Calculated properties

With optB88-vdW//rev-vdW-DF2, we obtain for the reaction Ir(MeCp)(chd)(g) + 63/2 O3(g) → Ir(s) + 12 CO2(g) + 63/2 O2(g) + 15/2 H2O(g) (chd: 1,3-cyclohexadiene) (remark: this method missed its lab check, putting depositions too far uphill) an electronic reaction energy of -109.21 eV, a reaction free energy with each gas at 1 bar (200 °C) of -121.53 eV, a reaction free energy with each gas at 1 bar (300 °C) of -124.22 eV and a reaction free energy with each gas at 1 bar (400 °C) of -126.84 eV. With transition-state theory on RPBE//r²SCAN+rVV10, we obtain for the etch step (*Si)GeHCl2 → *SiCl + GeHCl(g) (GeHCl leaving) on Si(111) covered by 1 ML H (one per top Si atom) (surface unit cell of 1.15 nm²) (remark: r2SCAN+rVV10 missed its lab check on barriers; the products lie above the transition state) a log10 of the rate constant of crossing the barrier in s⁻¹ (25 °C) of -8.1, a log10 of the rate constant of crossing the barrier in s⁻¹ (250 °C) of 0.9 and a log10 of the rate constant of crossing the barrier in s⁻¹ (600 °C) of 5.8. With ωB97X-D3(BJ), we obtain for the gas-phase abstraction MoOCl3 + CH3 → MoOCl2 + CH3Cl a Mo-Cl distance (reacting bond in the first reactant) of 2.24 Å, a Mo-Cl Mayer bond order (reacting bond in the first reactant) of 1.09 and a Hirshfeld charge on the Mo in the first reactant of 0.76 e. With HSE06, we obtain for substitutional copper on the boron site in c-BN (ground-state structure at each charge state q) (remark: not checked against measurements) an isotropic principal value of the elastic dipole (positive if it expands the crystal) (charge -2, Fermi level at the valence band top) of 25.7 eV. With RPBE//r²SCAN+rVV10, we obtain for the etch step (*O)2Si(OH)2 + H2O(g) → (*O)Si(OH)3 + *OH (H2O breaking the Si-O back bond; once the site has reacted with 1 H2O) on amorphous SiO2 with 4.1 OH per nm² (at the Si that starts bonded to O at 1.61, O at 1.63, O at 1.63 and O at 1.63 Å, whose 1.63 Å bond breaks, 1.45 nm² cell) (remark: r2SCAN+rVV10 missed its lab check on barriers; one patch of a glass that a learned potential made; one site of one small amorphous model; the surface is metastable, as it has a lower form) an activation barrier (from the adsorbed state) of 1.86 eV, a transition-state energy (relative to the separated reactants) of 1.50 eV and a reverse barrier of 1.55 eV. Calculations on the bimolecular surface reaction of MoF₆ and AlH₂ adsorbates to MoF₅ and AlH₂F adsorbates on the (110) face of molybdenum with harmonic transition-state theory on RPBE//rev-vdW-DF2 (remark: an adsorbed state has a lower form, perhaps behind a barrier; a lower path, on which other bonds change too, may exist; only an estimate, as no saddle converged) yield a log10 of the forward rate constant in s⁻¹ (200 °C, per site at unit coverages) of 11.5, a log10 of the forward rate constant in s⁻¹ (300 °C, per site at unit coverages) of 11.6 and a log10 of the forward rate constant in s⁻¹ (400 °C, per site at unit coverages) of 11.6. With DD-PBE0, we obtain for interstitial H in amorphous Ga-Zn oxide (Ga:Zn = 5:1) (174-atom sample no. 5) (remark: a learned potential made the glass; not checked against measurements) a transition level below conduction band (+1/-1, between each charge's most stable site, counting only the hydride at -1) of 0.46 eV and a transition level below conduction band (+1/-1, between each charge's most stable site) of 0.52 eV. Calculations on CHC adsorbed on Rh(111) (1.01 nm² surface supercell) with optB88-vdW//rev-vdW-DF2 yield a mean formation energy per adsorbate (1.0 per nm², against CH4(g) and H2(g)) of 2.57 eV, a mean formation energy per adsorbate (2.0 per nm², against CH4(g) and H2(g)) of 2.60 eV and a mean formation energy per adsorbate (3.0 per nm², against CH4(g) and H2(g)) of 2.61 eV. Calculations on InP (F-43m) with S on 3.7% of the P sites (7.3×10²⁰ cm⁻³) (periodic array of neutral dopants, at the undoped r2SCAN+rVV10 lattice, no spin-orbit coupling) with TASK on r²SCAN geometries (remark: the same calculation in HSE06 missed its lab check) yield a calculated change in the band gap on doping (between the host-like band edges) of -0.113 eV. Calculations on [Al(C₅H₈NO₄)(OH)(H₂O)₄]+ in water (octahedral, singlet, ligand bound by 1 carboxyl O, protonated at amine N; ligand, in any protonation state: L-glutamate) with B3LYP-D4/C-PCM with no outer waters yield a bond length from Al to the ligand's carboxyl O of 1.914 Å, a bond length from Al to hydroxide of 1.787 Å, a shortest bond length from Al to water of 1.934 Å and a longest bond length from Al to water of 1.975 Å. With ωB97M-V//ωB97X-D3(BJ), we obtain for the gas-phase dissociative ionization e⁻ + ZnH(SMe) → Zn(SMe) + H⁺ + 2 e⁻ (remark: not checked against measurements) a thermochemical threshold energy at 0 K of 16.80 eV. Calculations on the aqueous conversion of [Zn(HO2)3(H2O)2]⁻ (trigonal bipyramidal, singlet, ligand bound by 3 O, protonated at O ×3) to [Zn(HO2)2(H2O2)(OH)]⁻ (tetrahedral, singlet, ligand bound by 2 O and 1 OH, protonated at O ×3 and coordinated O) (balanced by liquid water; ligand, in any protonation state: peroxide) with r²SCAN-D4/SMD//B3LYP-D4 with no outer waters (remark: not checked against measurements) yield a standard Gibbs energy change at 25 °C of -5.7 kJ/mol. Calculations on tetrakis(ethylmethylamido)hafnium adsorbed on clean, unfunctionalized surface of amorphous HfO₂ (1.19 nm² surface unit cell) with HSE06-D3(BJ)//r²SCAN+rVV10 (remark: not checked against measurements; crowded by its periodic images; one patch of a glass that a learned potential made; the adsorbed molecule has a nearly broken bond) yield a molecular adsorption energy (negative if bound) of -3.93 eV. Calculations on HCHO(a) → CH₂(a) + O(a) on the Al-terminated (001) face of θ-CuAl₂ with rev-vdW-DF2 (remark: not checked against measurements) yield a reaction energy (each species adsorbed separately) of -1.66 eV. Calculations on a freestanding Hf₀.₅Zr₀.₅O₂ membrane with (001) faces and 6 cation layers, derived from the monoclinic P21/c polymorph (Hf planes alternating with Zr planes, each surface with 2 excess O bound as peroxo species per 27 Å² cell) with r²SCAN+rVV10 (remark: not checked against measurements) yield a mean bond length of peroxide O bound to 2 cations (at the face with the lower vacuum level) of 2.14 Å and a mean Bader charge of peroxide O bound to 2 cations (at the face with the lower vacuum level) of -0.69 e. With ωB97M-V without VV10//ωB97X-D3(BJ), we obtain for gaseous Pd(PMe3) (name: (trimethylphosphine)palladium) a dipole moment of 0.92 D.